## monoclinic GdC<sub>2</sub> [C2/c]
PBEsol results
⟨d⟩ from the Gd site to its 10 NNs: 2.652 Å